Calculated properties

## Ti4RuO2 in I4/mmm, no. 139, (001) surface, slab: large
RPBE results
DFT-RPBE adsorption energy E_ads of H: 0.31 eV

## YNi4P4 in P4/mmm, no. 123, (001) surface
RPBE results
DFT-RPBE adsorption energy E_ads of H: -0.14 eV

## ZrRh2SnSb2 in P-42m, no. 111, (001) surface
RPBE results
DFT-RPBE adsorption energy E_ads of H: -0.06 eV

## Mn3Pd6Bi in C2/m, no. 12, (001) surface
RPBE results
DFT-RPBE adsorption energy E_ads of H: -0.14 eV

## Fe3Ir in Fm-3m, (110) surface
RPBE results
DFT-RPBE adsorption energy E_ads of H: -0.52 eV
DFT-RPBE adsorption energy E_ads of N: -0.48 eV
RPBE adsorption energy difference E_ads(H) − E_ads(N): -0.04 eV

## AsTeSe in C2/m, no. 12, (20-1) surface
RPBE results
DFT-RPBE adsorption energy E_ads of H: 0.64 eV

## CoNi7 in Fm-3m, no. 225, (111) surface
RPBE results
DFT-RPBE adsorption energy E_ads of H: -0.38 eV
OH adsorption energy using the revised PBE functional of Hammer, Hansen and Nørskov: 0.09 eV
H adsorption energy minus OH adsorption energy (RPBE): -0.47 eV

## ScTi3C3N in P4/nmm, (001) surface
RPBE results
DFT-RPBE adsorption energy E_ads of H: -0.26 eV

## ikunolite (Bi4S3) in R-3m, (0001) surface
RPBE results
DFT-RPBE adsorption energy E_ads of H: 0.90 eV
OH adsorption energy using the revised PBE functional of Hammer, Hansen and Nørskov: 0.96 eV
H adsorption energy minus OH adsorption energy (RPBE): -0.05 eV

## Ru5H in C2/m, no. 12, (100) surface
RPBE results
DFT-RPBE adsorption energy E_ads of H: 0.15 eV

## TiW2B4 in Immm, (112) surface
RPBE results
DFT-RPBE adsorption energy E_ads of H: -0.34 eV

## Cr4GaB4 in Immm, no. 71, (001) surface
RPBE results
DFT-RPBE adsorption energy E_ads of H: -0.13 eV
DFT-RPBE adsorption energy E_ads of S: -1.48 eV
RPBE adsorption energy difference E_ads(H) − E_ads(S): 1.35 eV

## La3Ni8P8 in P4/mmm, no. 123, (001) surface
RPBE results
DFT-RPBE adsorption energy E_ads of H: -0.16 eV

## GaVO2 in R-3m, no. 166, (0001) surface
RPBE results
remark: relaxed again to a c axis 7% longer than its try's
DFT-RPBE adsorption energy E_ads of H: 0.34 eV
OH adsorption energy using the revised PBE functional of Hammer, Hansen and Nørskov: -0.36 eV
H adsorption energy minus OH adsorption energy (RPBE): 0.70 eV

## RuSbAs in Pmn2_1, no. 31, (110) surface
RPBE results
DFT-RPBE adsorption energy E_ads of H: -0.12 eV

## Ir5Be3Si2 in R-3m, no. 166, (11-20) surface
RPBE results
DFT-RPBE adsorption energy E_ads of H: -0.54 eV